DFT results

formula  symmetry  case  functional  remark  result
KLiTe  P4/nmm, no. 129  -  r2SCAN+rVV10  -  elongation of the Wulff shape 1; flatness of the Wulff construction 1.746; fractional area of the dominant set of symmetry-equivalent faces on the Wulff polyhedron 36 %; area-weighted mean surface energy from the Wulff construction 0.34 J/m^2; 5 nm particle formation energy -1.175 eV atom⁻¹; sphericity of the Wulff shape 0.89
Ce<sub>2</sub>MgNi<sub>2</sub>  P4/mbm, no. 127  -  r2SCAN+rVV10  the magnetic order is undecided  net magnetization 0.2 μB/atom
Sr<sub>2</sub>MnTiO<sub>5</sub>  Ima2, no. 46  -  r2SCAN+U  -  G 60 GPa; Young's modulus 155 GPa
(201)-oriented InHf<sub>6</sub>N<sub>3</sub> surface  P2<sub>1</sub>/m, no. 11  -  PBEsol  -  γ<sub>surf</sub> 1.7 J/m^2
Y<sub>4</sub>Zr<sub>3</sub>O<sub>12</sub>  P1, no. 1  neutral O vacancy, O-rich regime  HSE06  -  E<sub>f</sub> 6.3 eV
Ca<sub>2</sub>Ge<sub>7</sub>O<sub>16</sub>  P-4b2, no. 117  Mn at the Ge position  r2SCAN, against HSE06's band edges  -  position of the defect's donor level below E<sub>CBM</sub> 4.28 eV; acceptor transition level relative to the valence band maximum 3.82 eV; depth of the deepest CTL from the closest band edge 1.23 eV
Nb<sub>3</sub>B<sub>4</sub>  Immm, no. 71  -  PBEsol  -  E<sub>form</sub> -0.8 eV atom⁻¹
Hg4TeSe3  I-42m  -  r2SCANh  -  density ρ 7.90 g/cm3; E<sub>compound</sub> − E<sub>competing</sub> phases 6 meV atom⁻¹
Cd5TeSe4  P3m1  interstitial H  r2SCAN+rVV10  may include the filling of a band  binding energy of an extra hydrogen atom to the host lattice -1.86 eV
TaFePt<sub>6</sub>  P4/mmm, no. 123  -  r²SCAN  -  atomic volume 15 Å³ per atom
Hg<sub>2</sub>Tl<sub>7</sub>  C2/m, no. 12  -  r2SCAN+rVV10  -  G 6 GPa; Young's modulus 16 GPa
Ba3ZnTa2O9  P-3m1  -  r²SCAN  -  net magnetization 0.0 μB/atom
corundum-type Mg<sub>4</sub>Nb<sub>2</sub>O<sub>9</sub>  -  -  r²SCAN  -  net magnetization 0.0 μB/atom
Y<sub>3</sub>Au<sub>4</sub>Zn<sub>2</sub>  Amm2, no. 38  -  r²SCAN  -  atomic volume 21 Å³ per atom
Zn2SiO4-III  Pnma  -  r²SCAN  -  incompressibility 87 GPa
Fe4Pt5Zn  P4/mmm  double counting: fixed, kelvin: 600  r2SCAN+DMFT at 600 K with a fixed double counting  -  percentage of magnetic-ion-derived states at the poorer edge of the DMFT gap E<sub>g</sub>, reported as 0 if E<sub>g</sub> is zero or set by a wide band 0.00 %